Calculated properties

When the reaction NiH(tmeda)Cl* + H* → Ni(tmeda)Cl* + H2* on Ni(111) (tmeda: tetramethylethylenediamine) is calculated with r²SCAN+rVV10//rev-vdW-DF2 (remark: this method puts whole depositions too far uphill), the ΔrE for separately adsorbed species is 0.85 eV.

When an In atom (bonded to 6 O; to 5 O without the defect; 2.67 Å from the defect) at interstitial H (charge +1; as a hydroxyl; nearest metals In at 2.5 Å, In at 2.7 Å, In at 2.7 Å, Zn at 2.8 Å and Zn at 3.0 Å) in In-Ga-Zn oxide (amorphous, 5:1:6 metal atomic ratio) is calculated with LAK on r²SCAN geometries (remark: such values missed their lab check, which had only other elements; a learned potential made the glass; the sign means little, as η is near 1), the ¹¹⁵In quadrupolar coupling constant C_Q is -160 MHz.

When an O atom (neighbours Ga at 1.87 Å (which has 4 O), Zn at 1.97 Å (4 O), Zn at 2.02 Å (4 O), Zn at 2.05 Å (4 O); 3.07 Å from the defect) at an O vacancy holding one H (charge +1; as H on metal; the missing O was bonded to 4 Zn; nearest metals Zn at 1.8 Å, Zn at 2.0 Å, Zn at 2.5 Å, Zn at 3.0 Å and Ga at 3.0 Å) in Ga-Zn-O in the amorphous phase (Ga:Zn at. ratio 1:2) is calculated with r²SCAN (remark: not checked against measurements; a learned potential made the glass; without the cell's charged background, about 0.2 eV higher per unit of positive charge; with the core hole its sign may differ), the initial-state chemical shift of the O 1s binding energy from its mean in the defect-free film is 0.46 eV and the initial-state chemical shift of the O 1s XPS binding energy from the same atom's defect-free value is 0.64 eV.

We ran HSE06-D3(BJ)//r²SCAN+rVV10 on the reaction BH3(g) + H* → BH2* + H2(g) (exchange with a surface group; the two bonds swap partners) at a surface Ge atom on (111) face of germanium capped with hydrogen atoms (1.25 nm² simulation cell) (remark: not checked against measurements) and found that its reaction energy ΔE, separated reactants → separated products is -0.05 eV.

We ran rev-vdW-DF2//r²SCAN+rVV10 on the reaction O-H* + MoO2Cl2 → O-MoO2Cl* + HCl on a-Ta2O5 with a surface OH coverage of 4.7 per nm² (1.27 nm² periodic slab model) (remark: not checked against measurements; one patch of a glass that a learned potential made; other bonds change too; the slab has a lower form) and found that its adsorbed-product state energy with respect to the isolated reactants is -1.18 eV, its overall reaction energy, separated reactants to separated products is -0.83 eV and its E_des of the gaseous product is 0.35 eV.

When Mo deposition on an Mo(110) substrate by thermal ALD with sequential exposures to Mo(C6H6)(CO)3 and then N2O (doses: 10 Pa for 2 s then 100 Pa for 10 s, with 5 s purges) is calculated with a mean-field microkinetic model on r²SCAN+rVV10//rev-vdW-DF2 (worse than guessing on published processes) (remark: this model missed its lab check; the model has no sink for the precursor's carbon, so any that stays limits growth; saturation is unsure, as dense layers rebuild the surface; no growth of Mo, with solid MoO2 favoured; that may be false, as this functional puts deposition too far uphill; the precursor alone deposits more if its residues can form a compound; the lack of growth may be false, as a ligand can't leave in the model; a gap in growth may be false, as a full layer can jam in the model), the net Mo deposition per ALD cycle at 300 °C is 0.00 atoms/nm².

When the dissociative attachment of a free electron to NbF2 (gas phase, products NbF⁻ and F) is calculated with PBE0-D3(BJ)//ωB97X-D3(BJ) (remark: not checked against measurements; a ground state's spin is unsure), the Eth (thermochemical, 0 K) is 5.72 eV.

We ran r²SCAN+rVV10 on the short-circuited Pt(111)/Pca2_1-ZrO2(001)/Pt(111) heterostructure (8 cation planes thick, fcc Pt strained to fit the film, abrupt single-domain model, polarization counted from cubic fluorite, at the interface that the polarization points toward) (remark: not checked against measurements; the electrode is strained by up to 5.3%; an electrode reconstructed) and found that its d_int (last cation plane of the film to first plane of the electrode) is 2.36 Å, its buckling of the first electrode layer is 0.07 Å, its net Bader charge on the half of the electrode adjacent to the interface is -2.66 e/nm², its average net charge on the film's outermost oxygen atoms from Bader analysis is -1.18 e and its largest outward offset of the film's O from its terminal cation layer is 0.24 Å.

We ran r²SCAN on a vanadium-on-Zn substitution in ZnO (charge state +3) (remark: such values missed their lab check, which had only other elements) and found that its initial-state chemical shift of the Zn 2p binding energy with respect to the defect-free host, averaged over 11 atoms located 3.3 Å from the center of the defect is 1.60 eV.

When the O atom (of those within 4 Å) whose 1s level changes most at an O vacancy (charge +2) in amorphous InGaZnO4 cooled from the melt at 270 K/ps is calculated with LAK ΔSCF on r²SCAN geometries (remark: not checked against measurements; a learned potential made the glass; some sites aren't minima in HSE06; some sites include a lasting rearrangement of the glass), the O 1s binding energy shift scatter (1σ, 32 sites) is 0.58 eV.

We ran transition-state theory on optB88-vdW//r²SCAN+rVV10 on (2,4-dimethylpentadienyl)(ethylcyclopentadienyl)ruthenium adsorbed on a full inhibitor layer of acetylacetone (enol) (bound by Hacac → C5H7O2* + ½ H2; 2.5 per nm²) on bare ruthenium(0001) (lateral cell area 1.57 nm², under 10 Pa of gas) (remark: not checked against measurements; with estimated vibrations) and found that its log10 of the equilibrium site occupancy (fraction of sites) by the intact molecule at 250 °C, neglecting reactions is -4.6.

When the etch step (*Ge)(*GeH)(*Si)Si(OH) + HBr(g) → (*Ge)(*GeH)SiBr(OH) + *SiH (HBr breaking the Si-Si back bond) on dimerized Si0.5Ge0.5(100) with OH at the Si end and H at the Ge end of each dimer, on alternating sides of the row (initial d(Si–O) = 1.66 Å, d(Si–Si) = 2.36 Å, d(Si–Ge) = 2.40 and 2.47 Å at the reacting Si, 2.36 Å bond cleaved, 1.22 nm² supercell) is calculated with r²SCAN+rVV10 (remark: one random arrangement of the alloy; other bonds change too), the outward supercell dipole with surface-bound products minus that of the starting surface is -0.09 e Å.

We ran r²SCAN+rVV10 on a 5-layer stack of MoS2 in AbA BcB CbC BcB AbA stacking (sites lettered from the bottom, anions in capitals) and found that its out-of-plane distance between the interfacial atomic planes of layers 1 and 2 from the bottom is 3.097 Å, its out-of-plane distance between the interfacial atomic planes of layers 2 and 3 from the bottom is 3.110 Å, its out-of-plane distance between the interfacial atomic planes of layers 3 and 4 from the bottom is 3.110 Å and its out-of-plane distance between the interfacial atomic planes of layers 4 and 5 from the bottom is 3.097 Å.

We ran transition-state theory on CCSD(T)//PBE0-D3(BJ) with Lindemann falloff on the gas-phase reaction AlH(CH3)2 → Al(CH3) + CH4 (remark: the same calculation in ωB97M-V missed its lab check on main-group rates) and found that its common logarithm of the gas-phase rate coefficient in s⁻¹ at 300 °C, N2 pressure 100 Pa is -14.9.

When InAs (F-43m) with Se on 3.12% of the As sites (5.6×10²⁰ cm⁻³) (periodic array of neutral dopants, at the undoped r2SCAN+rVV10 lattice, no spin-orbit coupling) is calculated with LAK on r²SCAN geometries (remark: not checked against measurements), the rigid-band Fermi level above the CBM of the pristine host at the same electron density is 1.183 eV and the DOS at the Fermi level in the rigid-band approximation (undoped host, same electron density) is 3.2e+21 per eV per cm³.

When the Ta interstitial in B1 PbS (at the chemical-potential limit giving the lowest formation energy, Δμ(Ta) = -1.4 eV (elemental reference)) is calculated with r²SCAN+rVV10 with HSE06 band edges + a hydrogenic model with r²SCAN's band mass (remark: a lower state may be missing; not checked against measurements), the E_f(q = +4, EF = E_VBM) is 1.29 eV, the E_f(q = +3, EF = E_VBM) is 2.08 eV, the E_f(q = +2, EF = E_VBM) is 2.88 eV, the E_f(q = +1, EF = E_VBM) is 3.68 eV and the E_f(q = 0, EF = E_VBM) is 4.48 eV.

We ran r²SCAN+rVV10 on the ligand transfer F* + GeCl4 → Cl* + GeFCl3, which hands Cl to a top Ga atom (originally bonded to 3 F and 2 O) on fluorinated β-Ga2O3(010) with 11.6×10¹⁴ F/cm² (in-plane supercell area: 1.37 nm2) (remark: this method missed its lab check on barriers; the ligand ends on another atom; the surface is metastable, as it has a lower form) and found that its overall barrier height with desorption, max(Ej − Ei) for state j after state i is 0.64 eV.

When the reaction [C4H9S]* + Hf(MeCp)2Me2 → Me* + [C4H9S]Hf(MeCp)2Me (Hf(MeCp)2Me2 = dimethylbis(methylcyclopentadienyl)hafnium) at a full inhibitor layer of butanethiol (bound by BuSH + OH* → C4H9S* + H2O; 3.3 per nm²) on a-HfO2 with a surface OH coverage of 6.7 per nm² (1.19 nm² periodic slab model) is calculated with ωB97M-V//r²SCAN+rVV10 (remark: not checked against measurements; in the adsorbed product the ligand only bridges to the surface; one patch of a glass that a learned potential made), the adsorbed-product state energy with respect to the isolated reactants is 0.18 eV.

We ran HSE on yttrium- and scandium-doped Pca2_1 ZrO2 with the two dopants on 6.25% and 6.25% of the cation sites respectively and 3.12% of the O sites vacant for charge compensation (fully relaxed, single Zr28Y2Sc2O62 SQS) (remark: not checked against measurements; a more distorted form of the stress-free polar phase is lower) and found that its arithmetic mean of the Voigt and Reuss bulk moduli is 201 GPa and its arithmetic mean of the Voigt and Reuss shear moduli is 91 GPa.

When w-Al0.83Sc0.17N:Ga with Ga at 8.33% of cation sites (fully relaxed, single Al36Sc8Ga4N48 SQS) is calculated with HSE, the stiffened longitudinal acoustic velocity along c is 9.56 km/s.

We ran PBE0-D3(BJ)//ωB97X-D3(BJ) on dissociative electron capture by gaseous LaCl3(PH3) to give LaCl2(PH3) + Cl⁻ (remark: not checked against measurements) and found that its Eth (thermochemical, 0 K) is 1.82 eV.

When the gas-phase dissociation Ta(NEt)Cl3⁻ → Ta(NEt)Cl2 + Cl⁻ is calculated with ωB97M-V//ωB97X-D3(BJ) (remark: not checked against measurements), the D(0 K) is 2.52 eV.

When a Si vacancy near the interface of HfO2/SiO2 on Si0.75Ge0.25(001) strained to Si (1.7 Å into the Si0.75Ge0.25 from interface 1, the upper (001) face of Si0.75Ge0.25 against SiO2, at a site bonded to 1 Ge + 3 Si) is calculated with HSE (remark: one site in one model; a nearby site is lower; a lower state of another sort isn't counted; includes a wider rearrangement of the stack; not converged with the cell's size; this method missed its lab check), the effective U for charge state -1 is 0.49 eV.

We ran PBE0-D3(BJ) on gaseous GaH2Et and found that its Ga-L bond length (L bound through H) is 1.560 Å, its Ga-L bond length (L bound through C) is 1.962 Å, its central Ga atomic charge from intrinsic atomic orbitals is 0.61 e and its Bader charge of the central Ga atom is 1.21 e.